DFT results

HSE06 (on a learned potential's structures, which DFT didn't relax again where its forces were small, with any size correction from that potential's own relaxations, and in HSE06's lattice) run on FeAlTeO6 (space group P-31c) (remark: here with no correction for the supercell's size) finished: migration barrier for O by vacancies along the easiest path, by HSE06 = 1.96 eV
a search for hops corrected in HSE06 (with a learned potential, which alone relaxed some or all structures) run on tricalcium tungstate (Ca3WO6) (space group R-3), ion: O, by: vacancy, directions: 1 (remark: here with no correction for the supercell's size) finished: migration barrier for O by vacancies along the easiest path, by HSE06 = 1.64 eV
a search for hops corrected in HSE06 (with a learned potential, which alone relaxed some or all structures) run on Ba3Zr2O7 (space group I4/mmm), ion: O, by: vacancy, directions: 1 (remark: here with no correction for the supercell's size) finished: migration barrier for O by vacancies along the easiest path, by HSE06 = 0.68 eV
HSE06 (on a learned potential's structures, which DFT didn't relax again where its forces were small, with any size correction from that potential's own relaxations, and in HSE06's lattice) run on gamma-Fe2WO6 (remark: here with no correction for the supercell's size) finished: migration barrier for O by vacancies along the easiest path, by HSE06 = 1.31 eV
a search for hops corrected in HSE06 (with a learned potential, which alone relaxed some or all structures) run on Li6Mn15O32 (space group P-1) finished: migration barrier for O by vacancies along the easiest path, by HSE06 = 2.09 eV
HSE06 (on a learned potential's structures, which DFT didn't relax again where its forces were small, with any size correction from that potential's own relaxations, and in HSE06's lattice) run on Sr3Ta4O12F2 (space group R-3m) finished: migration barrier for O by vacancies along the easiest path, by HSE06 = 1.07 eV
a search for hops corrected in HSE06 (with a learned potential, which alone relaxed some or all structures) run on Ruddlesden-Popper barium orthoplumbate (space group I4/mmm), ion: O, by: vacancy, directions: 1 (remark: here with no correction for the supercell's size) finished: migration barrier for O by vacancies along the easiest path, by HSE06 = 0.28 eV
a search for hops corrected in HSE06 (with a learned potential, which alone relaxed some or all structures) run on ZnCoFe4O8 (space group F-43m) (remark: here with no correction for the supercell's size) finished: migration barrier for O by vacancies along the easiest path, by HSE06 = 1.23 eV
HSE06 (on a learned potential's structures, which DFT didn't relax again where its forces were small, with any size correction from that potential's own relaxations, and in HSE06's lattice) run on rhombohedral double perovskite lanthanum nickel manganite (remark: here with no correction for the supercell's size) finished: migration barrier for O by vacancies along the easiest path, by HSE06 = 0.93 eV
HSE06 (on a learned potential's structures, which DFT didn't relax again where its forces were small, with any size correction from that potential's own relaxations, and in HSE06's lattice) run on terbium chromite (TbCrO3) (space group Pnma) (remark: here with no correction for the supercell's size) finished: migration barrier for O by vacancies along the easiest path, by HSE06 = 0.98 eV
HSE06 (on a learned potential's structures, which DFT didn't relax again where its forces were small, with any size correction from that potential's own relaxations, and in HSE06's lattice) run on ZnMoO4 (space group P2/c) (remark: here with no correction for the supercell's size) finished: migration barrier for O by vacancies along the easiest path, by HSE06 = 1.14 eV
a search for hops corrected in HSE06 (with a learned potential, which alone relaxed some or all structures) run on CaTaO2N (space group Pmc21), ion: O, by: vacancy, directions: 1 finished: migration barrier for O by vacancies along the easiest path, by HSE06 = 0.41 eV
HSE06 (on a learned potential's structures, which DFT didn't relax again where its forces were small, with any size correction from that potential's own relaxations, and in HSE06's lattice) run on K2NiF4-type barium orthostannate (remark: here with no correction for the supercell's size) finished: migration barrier for O by vacancies along the easiest path, by HSE06 = 0.52 eV
HSE06 (on a learned potential's structures, which DFT didn't relax again where its forces were small, with any size correction from that potential's own relaxations, and in HSE06's lattice) run on cubic SrTiO3 (space group Pm-3m), ion: O, by: vacancy, directions: 1 finished: migration barrier for O by vacancies along the easiest path, by HSE06 = 0.44 eV
a search for hops corrected in HSE06 (with a learned potential, which alone relaxed some or all structures) run on Mg2MnWO6 (space group R3) finished: migration barrier for O by vacancies along the easiest path, by HSE06 = 1.88 eV
a search for hops corrected in HSE06 (with a learned potential, which alone relaxed some or all structures) run on double perovskite strontium yttrium ruthenate (remark: here with no correction for the supercell's size) finished: migration barrier for O by vacancies along the easiest path, by HSE06 = 1.12 eV
a search for hops corrected in HSE06 (with a learned potential, which alone relaxed some or all structures) run on Sr2La2O5 (space group Cmce) (remark: here with no correction for the supercell's size) finished: migration barrier for O by vacancies along the easiest path, by HSE06 = 0.69 eV
a search for hops corrected in HSE06 (with a learned potential, which alone relaxed some or all structures) run on pyrophanite (manganese(II) titanate) (remark: here with no correction for the supercell's size) finished: migration barrier for O by vacancies along the easiest path, by HSE06 = 0.75 eV
HSE06 (on a learned potential's structures, which DFT didn't relax again where its forces were small, with any size correction from that potential's own relaxations, and in HSE06's lattice) run on hexagonal perovskite Ba5Ta4O15 (remark: here with no correction for the supercell's size) finished: migration barrier for O by vacancies along the easiest path, by HSE06 = 1.39 eV
HSE06 (on a learned potential's structures, which DFT didn't relax again where its forces were small, with any size correction from that potential's own relaxations, and in HSE06's lattice) run on trirutile zinc antimonate (remark: here with no correction for the supercell's size) finished: migration barrier for O by vacancies along the easiest path, by HSE06 = 1.20 eV
HSE06 (on a learned potential's structures, which DFT didn't relax again where its forces were small, with any size correction from that potential's own relaxations, and in HSE06's lattice) run on Ti3Sn7O20 (space group Cmmm), ion: O, by: vacancy, directions: 1 finished: migration barrier for O by vacancies along the easiest path, by HSE06 = 1.11 eV
HSE06 (on a learned potential's structures, which DFT didn't relax again where its forces were small, with any size correction from that potential's own relaxations, and in HSE06's lattice) run on neodymium orthoferrite (NdFeO3) (space group Pnma) (remark: here with no correction for the supercell's size) finished: migration barrier for O by vacancies along the easiest path, by HSE06 = 0.50 eV